DFT results

With GGA-PBEsol, we obtain for a neutral vanadium-on-zirconium antisite defect in MgCu2-type ZrV2 (24-atom cell, V-rich) an energy of formation of 0.61 eV.
Calculations on HfTiSi4 in C2/m with r²SCAN yield a calculated E_gap of 0.00 eV.
With HSEsol, we obtain for Zn3S2Se in R3m a calculated minimum vertical band gap of 2.697 eV.
Calculations on an indium substitutional on tin (InSn) (6-fold site) in Hf3Sn3N8 in R-3m (1 in 6) with GGA-PBE yield a calculated ε(lowest unoccupied) − ε(highest occupied) of 0.000 eV.